DFT results

We ran HSE06 on a $\mathrm{Au_{Zn}}$ center in ZnTe and found that its distance from the Au atom to its nearest neighbour, Te (charge 0) is 2.68 Å and its displacement of the Au atom from the lattice site (charge 0) is 0.08 Å. We ran HSE06 on a $\mathrm{Au_{Ge}}$ center in alpha-GeTe and found that its distance from the Au atom to its nearest neighbour, Te (charge -1) is 2.70 Å and its displacement of the Au atom from the lattice site (charge -1) is 0.64 Å.